Relaxed structures from a DFT study of N on O's site next to a vacancy of O in GeO2 (P42/mnm)

They can include metastable forms, forms that only their symmetry keeps from distorting, and reference structures, such as a clean host or a free molecule. Many lattices were held, and may come from another functional. Learned potentials proposed many of the starting structures, and made any amorphous part.

A supercell with the defect (28 Ge, 1 N and 54 O atoms, charge +4, net moment 1 μB), relaxed in r2SCAN:
83
Lattice="-4.4116 0 8.6103 -8.8233 -4.4116 0 4.4116 -8.8233 -2.8701" pbc="T T T"
O -3.528 -9.78 -1.475
O 0.828 -9.716 -1.458
O -0.829 -7.963 -1.483
Ge 2.201 -6.569 -1.477
O 0.856 -5.241 -1.467
O -5.24 -12.346 -1.342
Ge -2.086 -10.929 -1.316
Ge 0.05 -8.77 -0.059
O 1.37 -7.444 -0.064
O -5.726 -10.154 -0.047
Ge -4.331 -8.871 0.004
O -3.035 -7.502 -0.016
O -7.538 -7.391 -0.041
O -1.373 -5.757 -0.007
O -5.849 -5.738 -0.046
Ge -4.443 -4.447 -0.011
Ge -0.036 -4.427 -0.002
O -3.135 -3.125 0.02
O -1.501 -1.491 0.043
O -1.294 -10.111 0.059
Ge -0.324 -0.337 0.4
Ge -6.597 -10.979 1.347
O -5.214 -7.942 1.399
O -0.839 -7.921 1.39
Ge -6.589 -6.667 1.439
Ge -2.221 -6.598 1.424
O 0.868 -5.232 1.395
O -5.364 -3.57 1.405
O -0.897 -3.581 1.447
O -5.26 -12.364 1.463
Ge -2.165 -10.978 1.49
O -3.493 -9.654 1.458
O -7.939 -5.272 1.54
O -3.619 -5.29 1.458
Ge -2.325 -2.335 1.509
O -7.433 -11.828 2.735
Ge 0.065 -8.75 2.7
O -5.714 -10.111 2.771
Ge -8.813 -8.809 2.852
Ge -4.378 -8.788 2.863
O -7.458 -7.492 2.865
O -2.98 -7.498 2.914
O -5.79 -5.761 2.878
O -1.321 -5.81 2.902
Ge -4.513 -4.399 2.868
O -3.132 -3.102 2.929
O -7.429 -3.024 2.901
O -1.373 -1.374 2.864
O -1.275 -10.08 2.989
Ge -8.772 -4.371 2.996
Ge -6.508 -10.945 4.146
O -7.926 -9.699 4.25
O -3.589 -9.724 4.305
O -9.679 -7.988 4.321
O -5.241 -7.965 4.303
Ge -6.62 -6.633 4.314
Ge -2.373 -6.418 4.292
O -3.648 -5.203 4.328
O -5.291 -3.505 4.333
Ge -2.189 -2.209 4.321
O -3.524 -0.84 4.266
O -7.992 -5.299 4.359
N 0.334 -8.507 4.609
O -7.656 -12.08 5.182
O -5.834 -10.249 5.72
Ge -8.739 -8.87 5.687
Ge -4.398 -8.829 5.717
O -7.448 -7.512 5.736
O -2.932 -7.541 5.674
O -1.289 -5.826 5.674
O -5.784 -5.748 5.742
O -7.466 -3.053 5.729
O -10.257 -5.73 5.803
Ge -8.841 -4.423 5.767
Ge -4.488 -4.363 5.773
O -3.105 -2.998 5.791
O -9.593 -8.067 7.153
Ge -10.856 -6.824 7.177
Ge -6.618 -6.617 7.164
O -8.008 -5.3 7.176
O -9.685 -3.531 7.156
O -5.316 -3.546 7.203
Ge -6.715 -2.278 7.178

A supercell with the defect (28 Ge, 1 N and 54 O atoms, charge +4, net moment 1 μB), relaxed in HSE06:
83
Lattice="-4.4116 0 8.6103 -8.8233 -4.4116 0 4.4116 -8.8233 -2.8701" pbc="T T T"
O -3.525 -9.777 -1.472
O 0.823 -9.712 -1.459
O -0.83 -7.967 -1.483
Ge 2.198 -6.562 -1.476
O 0.851 -5.237 -1.466
O -5.244 -12.356 -1.344
Ge -2.079 -10.922 -1.311
Ge 0.052 -8.767 -0.061
O 1.37 -7.44 -0.066
O -5.729 -10.158 -0.046
Ge -4.327 -8.873 0.006
O -3.034 -7.498 -0.014
O -7.524 -7.396 -0.042
O -1.377 -5.759 -0.006
O -5.843 -5.748 -0.046
Ge -4.443 -4.445 -0.011
Ge -0.037 -4.428 0
O -3.134 -3.122 0.022
O -1.502 -1.491 0.047
O -1.293 -10.111 0.063
Ge -0.328 -0.341 0.402
Ge -6.599 -10.981 1.347
O -5.212 -7.948 1.402
O -0.837 -7.92 1.392
Ge -6.583 -6.671 1.438
Ge -2.225 -6.595 1.426
O 0.863 -5.231 1.395
O -5.363 -3.568 1.408
O -0.892 -3.582 1.447
O -5.254 -12.367 1.461
Ge -2.165 -10.977 1.494
O -3.495 -9.653 1.459
O -7.947 -5.275 1.538
O -3.622 -5.284 1.457
Ge -2.325 -2.338 1.512
O -7.431 -11.83 2.732
Ge 0.063 -8.753 2.691
O -5.715 -10.116 2.773
Ge -8.811 -8.807 2.851
Ge -4.378 -8.788 2.865
O -7.452 -7.489 2.864
O -2.986 -7.488 2.916
O -5.791 -5.762 2.877
O -1.331 -5.807 2.903
Ge -4.517 -4.396 2.868
O -3.131 -3.102 2.928
O -7.425 -3.018 2.899
O -1.379 -1.382 2.866
O -1.277 -10.08 2.983
Ge -8.765 -4.364 2.995
Ge -6.509 -10.948 4.142
O -7.929 -9.699 4.248
O -3.588 -9.717 4.309
O -9.672 -7.991 4.321
O -5.239 -7.969 4.304
Ge -6.62 -6.631 4.314
Ge -2.382 -6.406 4.292
O -3.655 -5.198 4.328
O -5.291 -3.505 4.335
Ge -2.186 -2.211 4.322
O -3.524 -0.837 4.267
O -7.99 -5.291 4.357
N 0.327 -8.511 4.605
O -7.671 -12.093 5.161
O -5.845 -10.261 5.719
Ge -8.733 -8.871 5.685
Ge -4.393 -8.82 5.718
O -7.447 -7.507 5.735
O -2.938 -7.525 5.675
O -5.786 -5.751 5.743
O -1.297 -5.824 5.674
O -7.463 -3.046 5.734
O -10.251 -5.742 5.803
Ge -8.844 -4.425 5.766
Ge -4.492 -4.36 5.775
O -3.096 -2.999 5.793
O -9.584 -8.073 7.154
Ge -10.844 -6.836 7.176
Ge -6.62 -6.616 7.165
O -8.009 -5.294 7.176
O -9.686 -3.537 7.154
O -5.312 -3.545 7.205
Ge -6.717 -2.277 7.181

A supercell with the defect (28 Ge, 1 N and 54 O atoms, charge +4, net moment 1 μB), relaxed in PBEsol:
83
Lattice="-4.4116 0 8.6103 -8.8233 -4.4116 0 4.4116 -8.8233 -2.8701" pbc="T T T"
O -3.537 -9.784 -1.476
O 0.822 -9.721 -1.457
O -0.821 -7.955 -1.482
Ge 2.201 -6.569 -1.479
O 0.853 -5.244 -1.469
O -5.227 -12.334 -1.344
Ge -2.092 -10.933 -1.321
Ge 0.049 -8.77 -0.056
O 1.375 -7.447 -0.065
O -5.731 -10.148 -0.049
Ge -4.33 -8.871 0.004
O -3.029 -7.506 -0.016
O -7.545 -7.386 -0.042
O -1.378 -5.755 -0.006
O -5.859 -5.731 -0.048
Ge -4.442 -4.452 -0.01
Ge -0.036 -4.427 -0.003
O -3.131 -3.131 0.02
O -1.508 -1.489 0.041
O -1.3 -10.107 0.056
Ge -0.326 -0.335 0.393
Ge -6.598 -10.979 1.345
O -5.207 -7.935 1.398
O -0.835 -7.92 1.394
Ge -6.59 -6.667 1.436
Ge -2.219 -6.601 1.426
O 0.865 -5.232 1.394
O -5.362 -3.571 1.403
O -0.894 -3.577 1.446
O -5.258 -12.36 1.463
Ge -2.161 -10.973 1.49
O -3.497 -9.656 1.459
O -7.936 -5.267 1.538
O -3.624 -5.297 1.46
Ge -2.327 -2.337 1.509
O -7.428 -11.827 2.737
Ge 0.068 -8.749 2.714
O -5.718 -10.103 2.767
Ge -8.815 -8.806 2.85
Ge -4.378 -8.784 2.864
O -7.454 -7.494 2.864
O -2.969 -7.507 2.916
O -5.796 -5.758 2.878
O -1.318 -5.811 2.902
Ge -4.514 -4.399 2.869
O -3.128 -3.109 2.931
O -7.425 -3.026 2.902
O -1.379 -1.369 2.861
O -1.28 -10.079 2.993
Ge -8.771 -4.369 2.993
Ge -6.503 -10.939 4.146
O -7.929 -9.699 4.249
O -3.599 -9.731 4.304
O -9.676 -7.982 4.321
O -5.235 -7.958 4.304
Ge -6.62 -6.632 4.314
Ge -2.368 -6.423 4.293
O -3.653 -5.212 4.328
O -5.286 -3.501 4.332
Ge -2.19 -2.205 4.322
O -3.532 -0.844 4.268
O -8.002 -5.307 4.359
N 0.347 -8.5 4.612
O -7.644 -12.071 5.186
O -5.838 -10.243 5.721
Ge -8.74 -8.867 5.687
Ge -4.397 -8.829 5.719
O -2.915 -7.556 5.673
O -7.443 -7.515 5.736
O -1.288 -5.824 5.673
O -5.79 -5.744 5.741
O -7.462 -3.059 5.725
O -10.27 -5.718 5.805
Ge -8.843 -4.424 5.766
Ge -4.488 -4.363 5.772
O -3.106 -2.998 5.789
O -9.59 -8.061 7.153
Ge -10.861 -6.821 7.176
Ge -6.617 -6.617 7.164
O -8.015 -5.306 7.175
O -9.678 -3.526 7.158
O -5.313 -3.544 7.203
Ge -6.719 -2.281 7.176

A supercell with the defect (28 Ge, 1 N and 54 O atoms, charge +4, net moment 1 μB), relaxed in RPBE:
83
Lattice="-4.4116 0 8.6103 -8.8233 -4.4116 0 4.4116 -8.8233 -2.8701" pbc="T T T"
O -3.543 -9.792 -1.478
O 0.822 -9.728 -1.456
O -0.814 -7.945 -1.485
Ge 2.205 -6.571 -1.481
O 0.859 -5.248 -1.472
O -5.217 -12.322 -1.345
Ge -2.096 -10.937 -1.323
Ge 0.05 -8.769 -0.056
O 1.378 -7.453 -0.066
O -5.872 -5.716 -0.05
O -5.733 -10.139 -0.049
Ge -4.331 -8.87 0.001
O -3.026 -7.513 -0.018
O -7.561 -7.375 -0.044
O -1.376 -5.75 -0.007
Ge -4.444 -4.455 -0.009
Ge -0.034 -4.426 -0.004
O -3.13 -3.139 0.021
O -1.507 -1.485 0.038
O -1.302 -10.102 0.053
Ge -0.326 -0.332 0.395
Ge -6.599 -10.977 1.345
O -5.205 -7.923 1.395
O -0.832 -7.916 1.393
Ge -6.593 -6.664 1.435
Ge -2.217 -6.602 1.425
O 0.869 -5.232 1.392
O -5.366 -3.572 1.401
O -0.896 -3.575 1.447
O -5.258 -12.352 1.464
Ge -2.159 -10.97 1.49
O -3.498 -9.66 1.458
O -7.93 -5.263 1.538
O -3.624 -5.307 1.462
Ge -2.327 -2.338 1.509
O -7.431 -11.828 2.74
Ge 0.069 -8.751 2.717
O -5.721 -10.093 2.767
Ge -8.816 -8.806 2.851
Ge -4.376 -8.781 2.863
O -7.456 -7.497 2.864
O -2.952 -7.525 2.917
O -5.797 -5.754 2.879
O -1.306 -5.817 2.903
Ge -4.512 -4.401 2.87
O -3.126 -3.114 2.932
O -7.424 -3.031 2.904
O -1.375 -1.36 2.858
O -1.275 -10.073 2.999
Ge -8.772 -4.37 2.995
Ge -6.502 -10.935 4.148
O -7.928 -9.7 4.25
O -3.603 -9.741 4.301
O -9.681 -7.976 4.323
O -5.228 -7.948 4.304
Ge -6.62 -6.633 4.314
Ge -2.357 -6.434 4.293
O -3.646 -5.223 4.328
O -5.282 -3.498 4.33
Ge -2.19 -2.2 4.322
O -3.533 -0.848 4.267
O -8.009 -5.317 4.362
N 0.347 -8.505 4.613
O -7.643 -12.073 5.203
O -5.836 -10.232 5.724
Ge -8.743 -8.865 5.688
Ge -4.395 -8.832 5.718
O -2.895 -7.579 5.669
O -7.441 -7.522 5.737
O -1.278 -5.83 5.67
O -5.79 -5.738 5.74
O -7.46 -3.067 5.722
O -10.286 -5.699 5.809
Ge -8.846 -4.422 5.767
Ge -4.485 -4.364 5.77
O -3.118 -2.99 5.79
O -9.597 -8.051 7.152
Ge -10.873 -6.81 7.176
Ge -6.615 -6.617 7.163
O -8.02 -5.316 7.175
O -9.676 -3.517 7.16
O -5.314 -3.543 7.201
Ge -6.72 -2.284 7.175
